RbBe2(BO3)F2 (#167) | r²SCAN | shear elastic modulus 39.5 GPa | Young's modulus 95.8 GPa | Poisson ratio (ν) 0.21 | density ρ 2.95 g/cm³ | modulus of hydrostatic compression 33.9 GPa | universal anisotropy index A^U 5.0